Simulation summary

formula; space group; case; method; remark; result
Zn₂InSb₂ (zinc indium antimonide); I4/mmm, #139; -; DFT-PBEsol; -; electronic DOS in a window of about ±0.2 eV centered on the Fermi energy 0.346 states/eV per atom
Ni2SSe2; R-3m; at 1.5 GPa; r²SCAN+rVV10; -; electronic DOS in a window of about ±0.2 eV centered on the Fermi energy 0.602 states/eV per atom
Ga₃AlN₃P; R3m, #160; -; B3PW91; -; calculated direct gap E_g,dir 1.321 eV
Ga₄AlN₂As₃; Imm2, #44; -; DFT-r2SCAN; -; bulk elastic modulus 105 GPa
Ag₂BrI; P4/mmm, #123; lattice fixed to that of Na₂BrI; r²SCAN0; -; calculated direct gap E_g,dir 4.215 eV
1T-Nb₂CS₂; P3̄m1, #164; -; DFT (LDA); -; electronic DOS in a window of about ±0.2 eV centered on the Fermi energy 0.295 states/eV per atom
P2-sodium cobalt oxide; -; shear strain of +3% between the [11̄00] and [0001] directions; DFT-HSE06; doubtful: two programs disagree under PBEsol; calculated direct gap E_g,dir 4.170 eV
intermetallic Ta₇Co; Im3̄m, #229; -; DFT-r2SCAN; -; volume per atom 17.0 Å³/atom
Nb₅Ge₃ (niobium germanide); I4/mcm, #140; -; optB86b-vdW; -; electronic DOS in a window of about ±0.4 eV centered on the Fermi energy 0.459 states/eV per atom
V₂Pt₂Se₅Te₃; P3m1, #156; -; DFT-HSE06; -; maximum atom-resolved spin moment 1.620 Bohr magnetons
CsMg₂Zn₂As₃ (cesium magnesium zinc arsenide); Pmmm, #47; -; DFT (LDA); -; electron effective mass 0.11 m0
intermetallic IrCo₄Ag; P3m1, #156; -; DFT-r2SCAN; -; bulk elastic modulus 203 GPa